{"formula": "hydrogen at an interstitial site near the junction of orthorhombic-phase HfO2(100) and amorphous SiO2", "case": "6.4 Å into the amorphous SiO2 from interface 1, bonded to 1 O at charge +1, bonded to 1 Si at charge -1", "xc": "HSE06", "remark": "one site in one model; a metastable level; the H stays a proton, with its electrons on the stack's own atoms; its depth differs with its charge; this method missed its lab check", "E_t − E_V (0/-1, o-HfO2) [eV]": 3.73, "(0/-1) thermodynamic charge transition level referenced to the conduction-band minimum of orthorhombic HfO2, positive downward [eV]": 2.30, "thermodynamic transition level ε(0/-1) relative to the valence band maximum of amorphous SiO2 [eV]": 4.19, "E_CBM(a-SiO2) − ε(0/-1) [eV]": 3.28}